non-crystalline SiO2 with 4.1 surface OH per nm², reaction O-H* + SiMe3Cl → O-SiMe3* + HCl (first ligand exchange), 1.45 nm² supercell | HSE06-D3(BJ)//r2SCAN+rVV10 (remark: r2SCAN+rVV10 missed its lab check on barriers; one patch of a glass that a learned potential made; the reference surface relaxed to a lower form) | activation barrier (from the adsorbed state): 1.42 eV | transition-state energy (relative to the separated reactants): 0.46 eV | reverse barrier (from the adsorbed products): 1.05 eV | overall barrier (largest rise from any state to a later one, desorption included): 1.42 eV